DFT results

compound  system  method  remark  log10 of the relative uptake rate on Ru(0001) versus HfO₂ at 150 °C  log10 of the relative uptake rate on Ru(0001) versus HfO₂ at 250 °C  log10 of the relative uptake rate on Ru(0001) versus HfO₂ at 350 °C
bare Ru(0001) versus amorphous HfO2 with 6.7 OH per nm²  initial uptake of tetrakis(dimethylamido)hafnium after the inhibitor 1,3-dimethylimidazol-2-ylidene (100 Pa; a full layer wherever it stays), precursor at 10 Pa  transition-state theory on optB88-vdW//r2SCAN+rVV10 (no better than guessing on published processes)  r2SCAN+rVV10 missed its lab check on sticking probabilities; first steps on ideal surfaces, not a film's selectivity; one patch of a glass that a learned potential made; this approach missed its lab check on selectivity; uptake on Ru(0001) is rough  -35.4  -30.7  -27.4